Computed values

According to TM, a neutral Ga-on-Y antisite (GaY) in tetragonal Ga₇PdY₂ [P4̄m2, No. 115] (vs. pure elements, 30 atoms/cell) (remark: doubtful: it includes the strain energy of another functional's geometry) has an E_form of 2.9 eV.
At the r2SCAN level, a neutral vacant Ba site (VBa) in tetragonal ZnAuMg₂Ba [I4mm, No. 107] (vs. pure elements, 25 atoms/cell) shows an E_form of 2.8 eV.
According to PET-OMat-S (machine-learned potential), a neutral vacant Zn site (VZn) (site 1 of 5) in monoclinic Zn₅MgS₅Se [Cm, No. 8] (vs. pure elements, 36 atoms/cell) has an E_form of 3.6 eV.
According to BEEF-vdW, a neutral N interstitial (Nᵢ) in monoclinic Sc₄As₂SeS [P2/m, No. 10] (vs. pure elements, 32 atoms/cell) (remark: doubtful: it includes the strain energy of another functional's geometry) has an E_form of 0.8 eV.
According to LDA, a neutral Si-on-Ti antisite in Fe4TiSi3 [P4/mmm] (32-atom cell, from the pure elements) (remark: doubtful: it includes the strain energy of another functional's geometry) has an E_form of 1.0 eV.
At the SevenNet-l3i5 (machine-learned potential) level, a neutral vacant S site (VS) in trigonal Cd₂OS [P3m1, No. 156] (vs. pure elements, 36 atoms/cell) shows an E_form of 1.3 eV.
According to LDA, a neutral vacant Cu site (VCu) in orthorhombic Ga₉Cu₂Sc₃ [Immm, No. 71] (vs. pure elements, 42 atoms/cell) (remark: doubtful: it includes the strain energy of another functional's geometry) has an E_form of 0.7 eV.
According to PBEsol, a neutral Pt self-interstitial (Ptᵢ) in rhombohedral PtNiSr₃O₆ [R3̄c, No. 167] (vs. pure elements, 44 atoms/cell) has an E_form of 3.3 eV.
At the r2SCAN level, a neutral vacant Sr site (VSr) in monoclinic AuSrO₂ [C2/m, No. 12] (vs. pure elements, 24 atoms/cell) shows an E_form of 8.1 eV.
According to HSE06, a neutral vacant Ag site (VAg) (8-fold site) in orthorhombic Al₂Ag₃Sr [Cmcm, No. 63] (vs. pure elements, 24 atoms/cell) (remark: doubtful: it includes the strain energy of another functional's geometry) has an E_form of 0.9 eV.
According to PBEsol, a neutral W vacancy in WMoS3Se [Imm2] (24-atom cell, from the pure elements) (remark: doubtful: it includes the strain energy of another functional's geometry) has an E_form of 5.2 eV.
According to r2SCAN, a neutral Y-on-In antisite (YIn) (site 2 of 2) in rhombohedral In₂YCsBr₆ [R3, No. 146] (vs. pure elements, 30 atoms/cell) has an E_form of -0.2 eV.